DFT results

According to r2SCAN, W at the Al position in wurtzite AlN (net magnetization 3 μB (q = 0), 4 μB (q = -1)) (remark: the spin is unsure; such values missed their lab check) has an emission FWHM at 0 K for hole capture in charge state -1 of 0.46 eV.
According to r2SCAN, a defect pair of W at the Hf position and H in an interstitial position in ordered Hf₀.₅Zr₀.₅O₂ (Pc) (total spin moment of 1 μB in the -2 charge state and 0 μB in the -3 charge state, with a metastable structure in the -3 charge state) (remark: the host also self-traps holes; such values missed their lab check) has an emission FWHM at 0 K for hole capture in charge state -3 of 0.44 eV.
According to DD-r²SCAN, a defect pair of substitutional Pt and substitutional Te in diamond cubic Si (net magnetization 0 μB (q = +2), 1 μB (q = +1)) (remark: such values missed their lab check) has a PL FWHM (0 K, electron capture, initial charge +2) of 0.11 eV.
At the r2SCAN level, C at the O position in α-Al₂O₃ (R3̄c) (net magnetization 0 μB (q = +4), 1 μB (q = +3)) (remark: it has rearranged away from the named sites; the same atoms are lower as another defect; an unsure charge correction; such values missed their lab check) shows a PL FWHM (0 K, electron capture, initial charge +4) of 0.86 eV.
At the HISS level, Cr at the La position in hexagonal La₂O₃ (net magnetization 0 μB (q = +3), 1 μB (q = +2)) (remark: a lower electronic state was found; such values missed their lab check) shows a PL FWHM (0 K, electron capture, initial charge +3) of 0.50 eV.
At the HSE06 level, a defect pair of Nb at the Hf position and Si at the Hf position in monoclinic HfO₂ (P2₁/c) (total spin moment of 1 μB in the 0 charge state and 2 μB in the -1 charge state, with a metastable structure in the -1 charge state) (remark: the host also self-traps holes; such values missed their lab check) shows an emission FWHM at 0 K for hole capture in charge state -1 of 0.54 eV.
At the HSE06 level, a defect pair of Mg at the Si position and P at the C position in 4H-SiC (on the quasi-cubic site of C and the quasi-cubic site of Si, net spin 3 μB at charge +2 and 2 μB at charge +1) (remark: the spin is unsure; such values missed their lab check) shows a PL FWHM (0 K, electron capture, initial charge +2) of 0.38 eV.
At the HISS level, a defect pair of Li at the Ga position and S at the N position in alpha-GaN (net magnetization 2 μB (q = +1), 1 μB (q = 0)) (remark: such values missed their lab check) shows a PL FWHM (0 K, electron capture, initial charge +1) of 0.47 eV.